DFT results

| Formula | Symmetry | Functional | Real dielectric function ε1(633 nm) | Imaginary dielectric function ε2(633 nm) |
|---|---|---|---|---|
| Pd6GeBi | P4/mmm | DFT (r2SCAN) | -7.6 | 40 |
| CaGe3 | R-3m, No. 166 | DFT (r2SCAN) | -17 | 22 |